{"compound": "hexagonal NbRuIr", "space_group": "P6₃/mmc", "method": "vdW-DF-cx", "volume [Å³/atom]": 15.2}
{"compound": "GaAl6BN8", "space_group": "F-43m", "system": "at 3 GPa", "method": "r2SCAN", "volume [Å³/atom]": 9.8}
{"compound": "ZnB2GeO6", "space_group": "R-3", "method": "MACE-MPA-0 (machine-learned potential)", "elastic constant C44 [GPa]": 46.92, "Poisson's ratio (Hill average)": 0.288, "longitudinal speed of sound in a polycrystal [km/s]": 7.554, "transverse speed of sound in a polycrystal [km/s]": 4.119, "elastic Debye temperature [K]": 655.0}
{"compound": "rhombohedral SnTiPtSe₆", "space_group": "R3", "method": "LDA", "remark": "doubtful: it relaxed to a cell whose proportions differ from the given one's by over 8%", "formation energy [eV/atom]": -0.55}
{"compound": "Fe2NiTe3", "space_group": "R-3c", "method": "HSE06", "volume [Å³/atom]": 17.9}
{"compound": "B3 beryllium monosulfide", "system": "+2% biaxial strain in (110), no Poisson relaxation", "method": "DSH", "calculated smallest direct gap [eV]": 7.006}
{"compound": "trigonal W₂MoSiC₄", "space_group": "P3m1", "method": "PET-OMat-S (machine-learned potential)", "shear modulus (Hill average) [GPa]": 65.47, "Young's modulus (Hill average) [GPa]": 178.7, "elastic constant C11 [GPa]": 284.2, "elastic constant C12 [GPa]": 149.3, "elastic constant C13 [GPa]": 187.7, "elastic constant C33 [GPa]": 431.3}
{"compound": "trigonal CaZn₇O₈", "space_group": "P3m1", "system": "(101̄0) biaxial strain, ε = +0.75%", "method": "r2SCAN", "lattice constant c [Å]": 5.290, "density [g/cm³]": 5.212, "mean distance to the nearest neighbour [Å]": 1.982, "shortest distance from Zn to its first shell of neighbours [Å]": 1.945, "longest distance from Zn to its first shell of neighbours [Å]": 2.011, "strain normal to the (10-10) plane [%]": -0.907}